Calculated properties

According to r2SCAN, tetragonal Sn3Au4MgLa2 in P-4m2, #115 has a volume-normalized absorption cross section of a small nanosphere in water (400–700 nm) of 16 μm²/μm³ and a volume-normalized absorption cross section of a small nanosphere in water (700–1350 nm) of 6.7 μm²/μm³.
According to r2SCAN, tetragonal In4PtPd3Ba2 in P-4m2, #115 has a volume-normalized absorption cross section of a small nanosphere in water (400–700 nm) of 32 μm²/μm³ and a volume-normalized absorption cross section of a small nanosphere in water (700–1350 nm) of 4.8 μm²/μm³.
At the r2SCAN level, YNiAl in Pbcm shows a volume-normalized absorption cross section of a small nanosphere in water (400–700 nm) of 19 μm²/μm³ and a volume-normalized absorption cross section of a small nanosphere in water (700–1350 nm) of 6.0 μm²/μm³.
According to r2SCAN, monoclinic Zn2Cu8Ti in C2/m, #12 has a volume-normalized absorption cross section of a small nanosphere in water (400–700 nm) of 12 μm²/μm³ and a volume-normalized absorption cross section of a small nanosphere in water (700–1350 nm) of 3.3 μm²/μm³.
According to r2SCAN, orthorhombic Pd3Sc2Si2 in Pbam, #55 has a volume-normalized absorption cross section of a small nanosphere in water (400–700 nm) of 14 μm²/μm³ and a volume-normalized absorption cross section of a small nanosphere in water (700–1350 nm) of 4.2 μm²/μm³.
At the r2SCAN level, LaNiAu in P21/c shows a volume-normalized absorption cross section of a small nanosphere in water (400–700 nm) of 16 μm²/μm³ and a volume-normalized absorption cross section of a small nanosphere in water (700–1350 nm) of 5.2 μm²/μm³.
According to r2SCAN, monoclinic SnPt6Sr2Si in C2/m, #12 has a volume-normalized absorption cross section of a small nanosphere in water (400–700 nm) of 17 μm²/μm³ and a volume-normalized absorption cross section of a small nanosphere in water (700–1350 nm) of 5.8 μm²/μm³.
At the r2SCAN level, tetragonal InPt2Ti2 in P42/mnm, #136 shows a volume-normalized absorption cross section of a small nanosphere in water (400–700 nm) of 13 μm²/μm³ and a volume-normalized absorption cross section of a small nanosphere in water (700–1350 nm) of 3.7 μm²/μm³.
At the r2SCAN level, tetragonal AlFeV2 in I4/mmm, #139 shows a volume-normalized absorption cross section of a small nanosphere in water (400–700 nm) of 11 μm²/μm³ and a volume-normalized absorption cross section of a small nanosphere in water (700–1350 nm) of 4.0 μm²/μm³.
According to r2SCAN, trigonal AuIr2Ba6 in P-31m, #162 has a volume-normalized absorption cross section of a small nanosphere in water (400–700 nm) of 23 μm²/μm³ and a volume-normalized absorption cross section of a small nanosphere in water (700–1350 nm) of 8.6 μm²/μm³.
At the r2SCAN+rVV10 level, tetragonal BiSn2In in P4/mmm, #123 shows a volume-normalized absorption cross section of a small nanosphere in water (400–700 nm) of 6.3 μm²/μm³ and a volume-normalized absorption cross section of a small nanosphere in water (700–1350 nm) of 1.5 μm²/μm³.
At the r2SCAN level, YAu7Al5 in Imm2 shows a volume-normalized absorption cross section of a small nanosphere in water (400–700 nm) of 15 μm²/μm³ and a volume-normalized absorption cross section of a small nanosphere in water (700–1350 nm) of 3.4 μm²/μm³.
According to r2SCAN, Y2AlSi2 in P4/mbm has a volume-normalized absorption cross section of a small nanosphere in water (400–700 nm) of 10 μm²/μm³ and a volume-normalized absorption cross section of a small nanosphere in water (700–1350 nm) of 4.6 μm²/μm³.
According to r2SCAN, tetragonal AgCu5BaP2 in P4/mmm, #123 has a volume-normalized absorption cross section of a small nanosphere in water (400–700 nm) of 19 μm²/μm³ and a volume-normalized absorption cross section of a small nanosphere in water (700–1350 nm) of 9.5 μm²/μm³.
At the r2SCAN level, Ti3Ni3GeSi2 in P-62m shows a volume-normalized absorption cross section of a small nanosphere in water (400–700 nm) of 13 μm²/μm³ and a volume-normalized absorption cross section of a small nanosphere in water (700–1350 nm) of 4.4 μm²/μm³.
At the r2SCAN level, monoclinic Ir2Th3Ge4 in C2/m, #12 shows a volume-normalized absorption cross section of a small nanosphere in water (400–700 nm) of 12 μm²/μm³ and a volume-normalized absorption cross section of a small nanosphere in water (700–1350 nm) of 5.5 μm²/μm³.